Simulation summary

Al₄BaSe₇ [Pc, #7]
functional: DFT (r2SCAN)
magnetization M: 0.00 μ_B/atom

Si₁₀TaW₄ [I4/mmm, #139]
functional: DFT (r2SCAN)
magnetization M: 0.00 μ_B/atom

O₅Ti₃ [C2/m, #12]
functional: r²SCAN+U
magnetization M: 0.00 μ_B/atom

MnS₄Y₂ [Cmc2₁, #36]
functional: DFT (r2SCAN)
magnetization M: 0.00 μ_B/atom

Cu₁₁Mn₁₃O₃₂ [C2/m, #12]
functional: r²SCAN+U
magnetization M: 0.68 μ_B/atom

Cu5FeO8 [F-43m]
functional: HSEsol
magnetization M: 0.21 μ_B/atom

GeNiY₂ [P2₁/m, #11]
functional: DFT (r2SCAN)
magnetization M: 0.00 μ_B/atom

In₂K₂O₆Pb [Cmcm, #63]
functional: DFT (r2SCAN)
magnetization M: 0.00 μ_B/atom

CdIn₄PtTb [P4/mmm, #123]
functional: DFT (r2SCAN)
remark: 4f moments left out
magnetization M: 0.00 μ_B/atom

B₆Fe₂₀Mg₃ [Fm3̄m, #225]
functional: DFT (r2SCAN)
magnetization M: 1.65 μ_B/atom

ilmenite CdSnO3 [R-3]
functional: DFT (r2SCAN)
magnetization M: 0.00 μ_B/atom

CuCrO4 [P-1]
functional: r²SCAN+U
magnetization M: 0.00 μ_B/atom